Simulation summary

When Sc3N [P63/mcm] is calculated with r²SCAN, the volume is 19.2 Å³/atom.